CAM-B3LYP gives La2WO6 (P21/c) a calculated widest DOS gap near the Fermi level EF of 7.934 eV and a calculated HOMO-LUMO gap of 7.934 eV.
r2SCAN50 predicts that O1-NiO2 (P-3m1) has a calculated widest DOS gap near the Fermi level EF of 5.781 eV and a calculated HOMO-LUMO gap of 5.781 eV.